Computed values

According to PBEsol, the band of the bend of OH bonded to Hf and Si (mixed with the Si-O stretch of OH bonded to Si; bend of OH bonded to Si; the higher in wavenumber of 2 such; 2 modes per cell) at the reacting site before the step Hf-O-H* + ZnEt2 → Hf-O-ZnEt* + C2H6 (earlier: HfCl4 binds at O-H and loses Cl as HCl, then H2O replaces the grafted group's Cl with OH, releasing HCl (three times)) on (101) surface of α-cristobalite SiO2 with 4.9 Q³ silanols/nm² (1.6 nm² supercell) (remark: not checked against measurements; rough, from few k-points) has an absolute IR intensity A per cell (E ∥ surface, both directions summed) of 430 km/mol.